First-principles data

| Formula | Space group | System | Functional | Surface energy [J/m²] |
|---|---|---|---|---|
| CuCr5S8 | I-4m2 | (001) surface | DFT (r2SCAN) | 0.67 |